(111) cleavage with B occupying interstitial sites on the fracture plane in cubic CoSi2 (Fm-3m) (fluorite-type structure, 2.05 B per nm² or 1 per 4 primitive cells of the plane, neutral cell, cut between atomic planes 1.53 Å apart, with Si outermost on both sides) was studied in r2SCAN+rVV10 on r2SCAN geometries (remark: not checked against measurements), where its change in work of separation per B solute atom vs. the undoped crystal, without surface relaxation equals -0.87 eV, its rigid-block cohesive strength estimated at the separation of maximum traction in r2SCAN equals 28.4 GPa and its estimated change in peak cohesive stress (σ_max − σ_max,pure)/σ_max,pure at the r2SCAN peak-traction opening equals -10.7 %.